{"formula": "GaSn", "sg": "C2/m, No. 12", "xc": "GGA-PBEsol", "avg. NN distance at the Ga site (12 neighbors) [Å]": 3.185}